With DFT-LDA, we obtain for Hf substituting for Ti (13-fold site) in ZrTi4Ir [C2/m] (1 in 24) (remark: doubtful: it includes the strain energy of another functional's geometry) a ΔE_sub of 0.33 eV.
Calculations on a F_O center (5-fold site) in ZnSr₂TeO₆ [C2/m] (1 in 24) with DFT (r2SCAN) yield a ΔE_sub of -0.08 eV.
Calculations on Lu₄Ag₃LiTe₈ [P3̄m1] with PBEsol0 (remark: doubtful: the result may owe much to the strain of another method's geometry) yield a calculated bandgap of 1.90 eV.
With hybrid DFT (HSE06), we obtain for a 2D slab of Zr₂HfS₃Se₃ (remark: doubtful) an electron affinity (EA) of 4.83 eV.
With r2SCAN+rVV10, we obtain for a neutral Si vacancy (site 1 of 4) in Ge5Si2 [Cm] (42-atom cell, Ge-rich) (remark: doubtful: it includes the strain energy of another functional's geometry) an E_form of 3.21 eV.
With hybrid DFT (HSE06), we obtain for a Sn_Ti center (site 1 of 2) in NbTi₂HfN₄ [P4mm] (1 in 8) a DOS within ~0.4 eV of EF of 0.313 states/eV per atom.
With BEEF-vdW, we obtain for Sn₂Ge₆Se₆TeS [Imm2] a volume per atom of 26.1 A^3/atom.
With DFT (r2SCAN), we obtain for a Te_Al center in zincblende aluminium phosphide [F4̄3m] (12.5% Te) a calculated HOMO-LUMO gap of 0.000 eV.
Calculations on PdTl2Br2Cl4 [I4/mmm] with SG4 yield a calculated smallest valence-to-conduction band gap at the same k-point of 0.659 eV.
Calculations on a neutral V_Pt center in ZnPtRhSc [F4̄3m] (32-atom cell) with SCAN+rVV10 (remark: doubtful) yield a DOS within ~0.4 eV of EF of 0.369 states/eV per atom.
With MACE-MPA-0 (machine-learned potential), we obtain for AgCuPt₈ [P4/m] a heat of formation of -0.01 eV per atom.
With DFT (r2SCAN), we obtain for a neutral V_Ta center (14-fold site) in Ni₃Ta₄ [Cmmm] (28-atom cell) an average outward breathing displacement of the defect's nearest neighbours of -0.034 Å and a maximum host-atom displacement of 0.340 Å.
With HISS, we obtain for a film with its surfaces parallel to the (001) planes of Zn₃Hf₂ (about 8 Å thick) a DOS within ~0.2 eV of EF of 0.725 states/eV per atom.
With DFT (r2SCAN), we obtain for the (001) face of Pt₃Nb₂ [Immm] (21.2 Å film) a mean NN distance of 2.766 Å, a vertical distance between the film's topmost and bottommost nuclei of 19.78 Å and a minimum interatomic distance of 2.746 Å.
Calculations on NiGaF6 [R-3] with DFT (r2SCAN) yield a largest local magnetic moment (spin contribution) of 2.248 Bohr magnetons.
With PET-OMat-S (machine-learned potential), we obtain for GaAl5N5As [Cm] a volume per atom of 12.5 A^3/atom.
Calculations on the (010) surface of AgCdInS3 [Cm] (8.1 Å film) with hybrid DFT (HSE06) yield an electron affinity (EA) of 4.12 eV.
Calculations on the (112̄0) face of Al₂Ga₃P₂Sb₃ [R3m] (8.3 Å film) with DFT (r2SCAN) yield a mean NN distance of 2.461 Å, a vertical distance between the film's topmost and bottommost nuclei of 7.261 Å and a minimum interatomic distance of 2.319 Å.
With MACE-MPA-0 (machine-learned potential), we obtain for Ga₂Sc₅N₇ [C2/m] a G_Hill of 122.9 GPa, a VRH-averaged elastic modulus E of 304.6 GPa, a νH of 0.239, an aggregate compressional wave velocity VP of 8.487 km/s, a vt (polycrystal) of 4.971 km/s and a Debye temperature from elastic constants of 737.3 K.
With vdW-DF-C09, we obtain for Ni₄Zr₂HfGe₂Si₂ [Immm] (remark: doubtful: it includes the strain energy of another functional's geometry) a mixing energy relative to Zr₃Ni₄Ge₂Si₂ and Hf₃Ni₄Ge₂Si₂ in the Immm structure of 11.89 meV atom⁻¹.
Calculations on the (110) face of RuTl₂Cl₂Br₄ [C2/m] (11.3 Å film) with hybrid DFT (HSE06) (remark: doubtful: this k-mesh is coarse for a metal) yield an IP of 6.77 eV.
With r2SCAN+D3(BJ)-ATM, we obtain for Ge substituting for C in ZnCN2 [C2] (1 in 8) (remark: doubtful: it includes the strain energy of another functional's geometry) a ΔE_sub of 3.32 eV.
Calculations on Ga₂Pt₂Ca [I4/mmm] with HSEsol yield a calculated bandgap of 0.00 eV.
With DFT (PBEsol), we obtain for a neutral Zn-on-Ag antisite in Mg2Sc2Au2AgZn [P-4m2] (32-atom cell) a DOS within ~0.4 eV of EF of 0.510 states/eV per atom.
With DFT (PBEsol), we obtain for Co₃FeB₄ [Cm] a mixing energy relative to FeB and CoB in the Cmcm structure of 5.848 meV atom⁻¹, a νH of 0.297, an aggregate compressional wave velocity VP of 8.324 km/s, a vt (polycrystal) of 4.476 km/s and a Debye temperature from elastic constants of 757.1 K.
With hybrid DFT (HSE06), we obtain for a neutral Asᵢ center in In₇P₂As₂Sb₃ [I4̄m2] (28-atom cell, from the pure elements) (remark: doubtful: it includes the strain energy of another functional's geometry) an E_form of 2.46 eV.
With DFT (PBEsol), we obtain for In substituting for Sn (next to 2 Ge and 2 Sn) in Sn2Ge3 [C2] (1 in 12) a ΔE_sub of 0.35 eV.
Calculations on a neutral Cd interstitial in MgCd5S6 [R3] (24-atom cell) with hybrid DFT (HSE06) yield a calculated max. energy gap near EF of 1.647 eV and a calculated HOMO-LUMO gap of 1.647 eV.
With BEEF-vdW, we obtain for PdAu3 [Pmm2] a DOS within ~0.4 eV of EF of 0.359 states/eV per atom.
Calculations on Sn₄Zn₂HgCdSb₈ [C2] with DFT-LDA (remark: doubtful: it includes the strain energy of another functional's geometry) yield a mixing energy relative to HgZnSn₂Sb₄ and CdZnSn₂Sb₄ in the Ama2 structure of 0.201 meV atom⁻¹.
With DFT-LDA, we obtain for beta-magnesium silver antimonide a DOS within ~0.4 eV of EF of 0.192 states/eV per atom.
Calculations on a Co_Ni center (4-fold site) in Ni₅AuTe₈ [I4̄m2] (1 in 10) with DFT (PBEsol) yield a DOS within ~0.4 eV of EF of 0.615 states/eV per atom.